Relaxed structures from a DFT study of interstitial Mg at the 90° Shockley partial in Si (Fd-3m)

They can include metastable forms and reference structures, such as a clean host or a free molecule. Learned potentials proposed many of the starting structures, and made any amorphous part.

The defect in the dipole's cell (MgSi576, charge +2), relaxed in r2SCAN:
577
Lattice="18.8433 -18.9121 -0.0004 21.0148 18.9121 -0.0003 0 0 15.3992" pbc="T T T"
Si 16.456 -13 0.035
Si 23.094 -12.984 0.045
Si 18.673 -12.208 0.036
Si 25.267 -12.142 0.044
Si 11.931 -9.852 0.029
Si 18.64 -9.848 0
Si 25.246 -9.802 0.001
Si 7.477 -6.653 0.049
Si 9.709 -5.791 0.044
Si 30.694 5.852 0.018
Si 32.939 6.658 0.027
Si 26.25 9.062 0.004
Si 21.788 9.84 -0.001
Si 28.488 9.862 0.031
Si 15.188 12.149 0.047
Si 21.767 12.197 0.028
Si 17.374 12.947 0.016
Si 23.978 12.993 0.041
Si 17.306 15.285 0.032
Si 21.019 -16.153 0.085
Si 16.555 -15.357 0.073
Si 9.701 -3.375 0.066
Si 31.941 -2.868 0.137
Si 5.08 -2.751 0.099
Si 38.081 -0.417 0.094
Si 35.876 0.382 0.071
Si 35.364 2.711 0.066
Si 8.646 2.895 0.13
Si 4.351 3.573 0.096
Si 23.888 15.352 0.075
Si 19.466 16.132 0.061
Si 4.751 -0.396 0.248
Si 2.496 0.401 0.166
Si 9.092 0.617 0.529
Si 32.477 -0.626 0.658
Si 11.36 0.624 1.427
Si 15.74 -0.403 1.7
Si 24.658 0.402 1.737
Si 19.894 -3.556 1.843
Si 13.151 -3.48 1.827
Si 15.45 -2.749 1.828
Si 22.131 -2.746 1.841
Si 34.648 -0.605 1.788
Si 28.85 -0.452 1.764
Si 22.397 -0.395 1.778
Si 18.001 0.387 1.769
Si 18.277 2.735 1.829
Si 24.947 2.749 1.848
Si 11.773 2.906 1.79
Si 20.511 3.542 1.845
Si 13.987 3.591 1.812
Si 15.277 -12.266 1.95
Si 15.27 -9.877 1.925
Si 21.954 -9.843 1.924
Si 28.521 -9.798 1.88
Si 17.51 -9.084 1.918
Si 24.152 -9.029 1.92
Si 30.739 -6.785 1.881
Si 17.55 -6.714 1.881
Si 24.178 -6.682 1.887
Si 13.087 -5.861 1.88
Si 19.785 -5.917 1.879
Si 26.387 -5.898 1.875
Si 26.463 -3.551 1.856
Si 28.683 -2.811 1.885
Si 27.238 3.501 1.856
Si 14.05 5.93 1.854
Si 20.625 5.9 1.879
Si 27.317 5.876 1.897
Si 16.257 6.691 1.877
Si 22.855 6.696 1.889
Si 9.686 6.797 1.869
Si 16.285 9.033 1.918
Si 22.898 9.058 1.922
Si 11.902 9.809 1.877
Si 18.483 9.833 1.921
Si 25.127 9.847 1.933
Si 17.713 -16.159 1.986
Si 19.907 -15.351 2.003
Si 19.791 -12.997 1.963
Si 21.99 -12.198 1.964
Si 10.811 -9.029 1.953
Si 10.829 -6.624 1.957
Si 32.932 -6.034 1.993
Si 6.323 -5.888 1.979
Si 6.255 -3.516 2.013
Si 35.076 -2.901 1.981
Si 8.474 -2.652 2.027
Si 31.642 2.694 1.98
Si 5.442 2.765 2.031
Si 34.077 3.407 1.961
Si 7.569 3.66 2.042
Si 34.039 5.828 1.965
Si 7.509 5.992 1.973
Si 29.574 6.64 1.958
Si 29.603 9.042 1.958
Si 18.458 12.184 1.954
Si 25.112 12.216 1.963
Si 20.655 12.979 1.96
Si 20.563 15.331 1.987
Si 22.753 16.14 2.009
Si 32.912 -3.714 2.064
Si 1.44 -0.414 2.092
Si 39.049 0.398 2.051
Si 31.028 0.339 2.184
Si 5.813 0.419 2.199
Si 8.092 -0.315 2.388
Si 12.376 -0.31 3.422
Si 14.668 0.399 3.601
Si 12.03 -2.652 3.743
Si 19.074 -0.41 3.701
Si 25.573 -0.402 3.72
Si 21.326 0.401 3.714
Si 27.782 0.376 3.655
Si 14.992 2.743 3.73
Si 10.773 3.756 3.74
Si 18.629 -9.86 3.846
Si 25.226 -9.827 3.849
Si 14.164 -9.063 3.845
Si 20.846 -9.065 3.842
Si 27.423 -9.053 3.807
Si 14.198 -6.678 3.808
Si 20.875 -6.707 3.808
Si 27.423 -6.733 3.799
Si 29.643 -6.064 3.799
Si 16.451 -5.914 3.801
Si 23.09 -5.902 3.806
Si 29.652 -3.758 3.795
Si 16.551 -3.549 3.759
Si 23.181 -3.549 3.775
Si 18.812 -2.762 3.764
Si 25.397 -2.756 3.771
Mg 33.08 1.207 3.77
Si 28.283 2.695 3.826
Si 21.593 2.752 3.768
Si 17.215 3.529 3.758
Si 23.849 3.548 3.778
Si 17.321 5.885 3.798
Si 23.958 5.91 3.812
Si 10.778 6.061 3.782
Si 12.996 6.738 3.783
Si 19.535 6.686 3.808
Si 26.208 6.685 3.828
Si 19.575 9.043 3.842
Si 13 9.059 3.805
Si 21.013 -16.159 3.937
Si 16.577 -15.369 3.902
Si 16.435 -13.008 3.88
Si 23.084 -12.996 3.894
Si 18.661 -12.222 3.879
Si 25.257 -12.161 3.892
Si 11.924 -9.856 3.874
Si 7.479 -6.655 3.899
Si 9.71 -5.792 3.895
Si 9.704 -3.376 3.915
Si 37.926 -0.45 3.931
Si 35.59 0.304 3.895
Si 35.361 2.737 3.898
Si 4.345 3.565 3.945
Si 30.677 5.84 3.921
Si 32.924 6.65 3.892
Si 26.25 9.062 3.856
Si 15.204 9.81 3.853
Si 21.788 9.84 3.852
Si 28.489 9.86 3.885
Si 15.182 12.139 3.91
Si 21.765 12.199 3.884
Si 17.357 12.96 3.891
Si 23.978 12.991 3.893
Si 17.281 15.308 3.942
Si 23.886 15.349 3.928
Si 19.45 16.119 3.921
Si 31.782 -2.896 3.973
Si 5.079 -2.753 3.95
Si 2.496 0.398 4.021
Si 8.648 2.895 3.979
Si 30.61 3.439 3.968
Si 4.752 -0.398 4.101
Si 31.127 -0.664 4.41
Si 9.098 0.617 4.378
Si 11.364 0.624 5.277
Si 28.918 -0.642 5.396
Si 15.742 -0.403 5.552
Si 18.003 0.385 5.623
Si 11.773 2.907 5.64
Si 28.519 -9.8 5.73
Si 30.735 -6.794 5.735
Si 17.556 -6.704 5.731
Si 24.151 -6.711 5.737
Si 13.088 -5.863 5.729
Si 19.788 -5.913 5.73
Si 26.356 -5.948 5.722
Si 19.89 -3.554 5.697
Si 26.398 -3.616 5.699
Si 13.153 -3.481 5.676
Si 28.61 -2.94 5.693
Si 15.452 -2.75 5.678
Si 22.123 -2.747 5.7
Si 22.345 -0.394 5.666
Si 24.572 0.419 5.656
Si 18.277 2.733 5.681
Si 24.919 2.759 5.718
Si 20.511 3.541 5.698
Si 27.204 3.525 5.748
Si 13.987 3.591 5.662
Si 14.049 5.93 5.704
Si 20.625 5.898 5.73
Si 16.257 6.688 5.729
Si 22.855 6.696 5.742
Si 9.686 6.796 5.719
Si 11.904 9.802 5.732
Si 17.683 -16.163 5.85
Si 19.885 -15.362 5.847
Si 13.081 -13.021 5.81
Si 19.777 -13.007 5.812
Si 15.313 -12.224 5.807
Si 21.977 -12.211 5.811
Si 15.29 -9.85 5.774
Si 21.939 -9.858 5.773
Si 17.523 -9.068 5.768
Si 24.136 -9.052 5.769
Si 10.812 -9.033 5.806
Si 10.831 -6.626 5.807
Si 32.913 -5.989 5.824
Si 6.325 -5.889 5.829
Si 34.176 3.512 5.846
Si 27.306 5.893 5.765
Si 7.508 5.99 5.823
Si 29.565 6.652 5.836
Si 16.285 9.03 5.772
Si 29.6 9.049 5.818
Si 22.899 9.057 5.772
Si 18.481 9.832 5.772
Si 25.128 9.847 5.786
Si 18.454 12.183 5.811
Si 25.115 12.216 5.813
Si 20.648 12.988 5.811
Si 32.852 -3.651 5.895
Si 6.258 -3.518 5.861
Si 34.989 -2.79 5.851
Si 8.477 -2.653 5.875
Si 1.387 -0.415 5.908
Si 38.963 0.387 5.881
Si 31.921 2.683 5.907
Si 5.444 2.765 5.88
Si 7.571 3.659 5.891
Si 20.555 15.345 5.854
Si 22.747 16.143 5.856
Si 34.569 -0.446 5.957
Si 5.823 0.42 6.043
Si 8.099 -0.315 6.236
Si 32.253 0.292 6.259
Si 12.377 -0.31 7.273
Si 27.997 0.315 7.384
Si 25.71 -0.407 7.511
Si 14.669 0.4 7.453
Si 27.422 -6.737 7.65
Si 29.642 -3.757 7.635
Si 16.55 -3.549 7.612
Si 23.19 -3.542 7.628
Si 18.81 -2.762 7.62
Si 25.41 -2.753 7.617
Si 12.032 -2.652 7.593
Si 19.057 -0.409 7.569
Si 21.299 0.404 7.594
Si 14.991 2.745 7.581
Si 28.36 2.66 7.628
Si 21.584 2.753 7.628
Si 17.214 3.527 7.609
Si 23.838 3.556 7.646
Si 10.773 3.757 7.59
Si 17.32 5.882 7.648
Si 10.778 6.062 7.633
Si 12.997 6.737 7.635
Si 16.454 -12.996 7.736
Si 23.081 -12.997 7.742
Si 18.671 -12.21 7.733
Si 25.254 -12.163 7.741
Si 11.93 -9.856 7.726
Si 18.637 -9.85 7.698
Si 25.224 -9.83 7.699
Si 14.17 -9.058 7.697
Si 20.852 -9.058 7.694
Si 27.421 -9.056 7.659
Si 14.199 -6.676 7.659
Si 20.881 -6.7 7.661
Si 29.642 -6.062 7.652
Si 16.454 -5.912 7.653
Si 23.095 -5.898 7.659
Si 9.712 -5.792 7.745
Si 23.954 5.915 7.67
Si 19.534 6.685 7.658
Si 26.203 6.695 7.691
Si 32.945 6.655 7.743
Si 19.575 9.041 7.691
Si 13.001 9.057 7.659
Si 26.249 9.069 7.713
Si 15.198 9.829 7.694
Si 21.787 9.842 7.699
Si 28.489 9.865 7.742
Si 15.17 12.165 7.742
Si 21.766 12.201 7.729
Si 17.346 12.987 7.73
Si 23.977 12.995 7.739
Si 21.006 -16.159 7.78
Si 16.554 -15.355 7.767
Si 7.48 -6.651 7.752
Si 9.705 -3.376 7.764
Si 31.774 -2.898 7.843
Si 5.082 -2.75 7.793
Si 37.935 -0.411 7.831
Si 2.481 0.397 7.836
Si 35.356 2.748 7.781
Si 8.647 2.895 7.829
Si 30.69 3.385 7.812
Si 4.34 3.563 7.79
Si 30.708 5.804 7.754
Si 17.254 15.342 7.774
Si 23.889 15.354 7.773
Si 19.429 16.147 7.776
Si 4.743 -0.396 7.928
Si 35.669 0.393 7.851
Si 9.1 0.618 8.226
Si 31.304 -0.635 8.312
Si 11.364 0.626 9.126
Si 29.044 -0.621 9.218
Si 15.735 -0.403 9.408
Si 26.43 -3.593 9.546
Si 13.151 -3.48 9.528
Si 19.9 -3.549 9.549
Si 28.646 -2.908 9.54
Si 15.45 -2.75 9.53
Si 22.408 -0.394 9.497
Si 17.993 0.386 9.485
Si 24.671 0.401 9.464
Si 18.271 2.734 9.534
Si 11.773 2.909 9.49
Si 13.986 3.595 9.514
Si 15.297 -9.842 9.626
Si 21.949 -9.848 9.624
Si 28.52 -9.799 9.582
Si 17.53 -9.06 9.619
Si 24.145 -9.042 9.62
Si 30.741 -6.788 9.588
Si 17.562 -6.698 9.583
Si 24.166 -6.699 9.588
Si 13.089 -5.861 9.58
Si 19.795 -5.908 9.582
Si 26.372 -5.93 9.573
Si 22.136 -2.743 9.551
Si 24.959 2.748 9.552
Si 20.503 3.542 9.552
Si 27.258 3.492 9.565
Si 14.048 5.935 9.558
Si 20.622 5.899 9.58
Si 27.328 5.87 9.599
Si 16.256 6.694 9.574
Si 22.849 6.7 9.594
Si 9.685 6.797 9.57
Si 16.283 9.037 9.61
Si 22.897 9.061 9.622
Si 11.904 9.808 9.584
Si 18.481 9.839 9.614
Si 25.124 9.855 9.636
Si 18.456 12.192 9.643
Si 17.705 -16.147 9.694
Si 19.9 -15.35 9.699
Si 13.094 -13.017 9.67
Si 19.791 -12.996 9.663
Si 15.322 -12.212 9.658
Si 21.988 -12.201 9.662
Si 10.816 -9.031 9.655
Si 10.832 -6.625 9.658
Si 32.922 -5.989 9.677
Si 6.323 -5.881 9.676
Si 6.257 -3.511 9.709
Si 35.005 -2.775 9.708
Si 8.477 -2.651 9.723
Si 39.06 0.409 9.721
Si 31.966 2.646 9.742
Si 5.437 2.765 9.728
Si 34.181 3.525 9.696
Si 7.566 3.66 9.74
Si 7.506 5.991 9.673
Si 29.589 6.628 9.672
Si 29.61 9.035 9.661
Si 25.113 12.222 9.661
Si 20.652 12.99 9.654
Si 20.561 15.344 9.685
Si 22.753 16.146 9.699
Si 32.871 -3.655 9.752
Si 1.442 -0.406 9.759
Si 34.638 -0.428 9.819
Si 5.813 0.419 9.881
Si 8.092 -0.314 10.079
Si 32.368 0.315 10.138
Si 12.37 -0.31 11.124
Si 28.071 0.322 11.225
Si 14.659 0.399 11.304
Si 12.028 -2.653 11.444
Si 19.084 -0.409 11.411
Si 25.772 -0.399 11.358
Si 21.343 0.4 11.428
Si 14.989 2.743 11.431
Si 10.771 3.758 11.44
Si 18.646 -9.842 11.549
Si 14.173 -9.052 11.547
Si 20.861 -9.049 11.545
Si 27.427 -9.045 11.511
Si 14.202 -6.672 11.51
Si 20.892 -6.692 11.512
Si 27.435 -6.724 11.501
Si 29.654 -6.042 11.505
Si 16.456 -5.908 11.503
Si 23.108 -5.888 11.51
Si 29.668 -3.736 11.488
Si 16.554 -3.546 11.462
Si 23.213 -3.532 11.478
Si 18.816 -2.759 11.469
Si 25.438 -2.74 11.468
Si 28.395 2.666 11.476
Si 21.597 2.752 11.469
Si 17.209 3.532 11.459
Si 23.853 3.547 11.475
Si 17.317 5.888 11.496
Si 23.96 5.909 11.51
Si 10.777 6.065 11.485
Si 12.994 6.747 11.489
Si 19.532 6.687 11.505
Si 26.21 6.686 11.52
Si 19.575 9.042 11.533
Si 12.999 9.071 11.516
Si 15.204 9.821 11.541
Si 21.787 9.843 11.548
Si 21.012 -16.154 11.635
Si 16.574 -15.342 11.615
Si 16.469 -12.986 11.584
Si 23.087 -12.992 11.595
Si 18.682 -12.2 11.583
Si 25.259 -12.156 11.593
Si 11.934 -9.851 11.578
Si 25.23 -9.822 11.55
Si 7.478 -6.649 11.594
Si 9.71 -5.791 11.594
Si 9.702 -3.375 11.615
Si 5.082 -2.749 11.644
Si 38.036 -0.404 11.648
Si 35.816 0.417 11.632
Si 35.384 2.759 11.615
Si 30.731 3.378 11.628
Si 4.344 3.568 11.645
Si 30.721 5.798 11.603
Si 32.952 6.663 11.591
Si 26.251 9.064 11.553
Si 28.488 9.868 11.577
Si 15.189 12.151 11.583
Si 21.767 12.201 11.575
Si 17.364 12.976 11.573
Si 23.978 12.996 11.589
Si 17.289 15.325 11.603
Si 23.89 15.354 11.62
Si 19.458 16.146 11.612
Si 31.807 -2.894 11.705
Si 2.514 0.405 11.693
Si 8.644 2.897 11.678
Si 4.761 -0.393 11.785
Si 9.087 0.618 12.076
Si 31.409 -0.622 12.189
Si 11.354 0.624 12.977
Si 29.134 -0.592 13.077
Si 15.739 -0.403 13.251
Si 22.432 -0.392 13.347
Si 17.999 0.387 13.321
Si 24.706 0.401 13.311
Si 11.77 2.906 13.339
Si 28.526 -9.787 13.434
Si 17.565 -6.694 13.433
Si 24.179 -6.688 13.439
Si 13.088 -5.861 13.43
Si 19.799 -5.904 13.431
Si 26.388 -5.913 13.424
Si 26.46 -3.575 13.4
Si 13.151 -3.48 13.377
Si 19.907 -3.546 13.397
Si 28.678 -2.865 13.391
Si 15.449 -2.749 13.378
Si 22.146 -2.739 13.398
Si 18.277 2.736 13.379
Si 24.955 2.751 13.394
Si 20.512 3.543 13.395
Si 27.241 3.502 13.386
Si 13.983 3.591 13.362
Si 14.048 5.93 13.404
Si 20.624 5.901 13.427
Si 27.321 5.878 13.439
Si 16.255 6.693 13.426
Si 22.855 6.696 13.438
Si 9.688 6.806 13.423
Si 11.904 9.834 13.443
Si 17.703 -16.149 13.548
Si 13.109 -13.011 13.515
Si 19.792 -12.994 13.515
Si 15.331 -12.206 13.504
Si 21.99 -12.197 13.515
Si 15.302 -9.837 13.475
Si 21.954 -9.843 13.476
Si 17.533 -9.056 13.469
Si 10.814 -9.029 13.503
Si 24.152 -9.032 13.471
Si 30.747 -6.752 13.451
Si 10.831 -6.624 13.508
Si 32.949 -6.009 13.519
Si 6.323 -5.887 13.526
Si 35.055 -2.787 13.528
Si 34.208 3.533 13.538
Si 7.511 5.997 13.525
Si 29.572 6.659 13.489
Si 16.284 9.036 13.463
Si 22.898 9.058 13.469
Si 29.602 9.054 13.5
Si 18.486 9.826 13.462
Si 25.127 9.848 13.481
Si 18.466 12.173 13.486
Si 25.112 12.217 13.511
Si 20.657 12.985 13.504
Si 20.571 15.339 13.53
Si 19.899 -15.348 13.556
Si 32.93 -3.686 13.581
Si 6.254 -3.515 13.56
Si 8.474 -2.652 13.575
Si 1.467 -0.403 13.61
Si 34.833 -0.418 13.557
Si 39.097 0.412 13.567
Si 32.004 2.662 13.576
Si 5.443 2.768 13.58
Si 7.57 3.664 13.592
Si 22.76 16.145 13.55
Si 5.812 0.421 13.745
Si 8.09 -0.314 13.937
Si 32.634 0.364 13.902
Si 12.372 -0.309 14.972
Si 28.13 0.34 15.087
Si 25.803 -0.4 15.217
Si 14.664 0.399 15.15
Si 16.552 -3.548 15.309
Si 23.215 -3.531 15.326
Si 18.812 -2.759 15.314
Si 12.028 -2.652 15.293
Si 25.444 -2.737 15.316
Si 19.075 -0.408 15.251
Si 21.328 0.402 15.259
Si 14.991 2.743 15.278
Si 28.352 2.695 15.306
Si 21.596 2.753 15.317
Si 17.213 3.531 15.306
Si 23.854 3.547 15.323
Si 10.772 3.756 15.29
Si 17.32 5.886 15.346
Si 10.778 6.061 15.333
Si 12.996 6.737 15.333
Si 14.168 -9.057 15.395
Si 20.857 -9.052 15.395
Si 27.447 -9.01 15.361
Si 14.2 -6.675 15.36
Si 20.89 -6.694 15.36
Si 27.47 -6.676 15.354
Si 16.453 -5.911 15.351
Si 23.107 -5.887 15.357
Si 29.688 -5.936 15.367
Si 29.73 -3.588 15.363
Si 30.648 3.46 15.365
Si 23.959 5.909 15.36
Si 19.535 6.687 15.356
Si 26.21 6.683 15.37
Si 19.575 9.043 15.389
Si 13.003 9.058 15.356
Si 15.205 9.818 15.397
